First-principles data

Task: estimate the r2SCAN+rVV10 result for rhombohedral CdAlBiTe in No. 160.
Answer: density ρ 5.98 g/cc, ΔE vs. competing phases 12 meV atom⁻¹ and atomisation energy per atom 2.78 eV per atom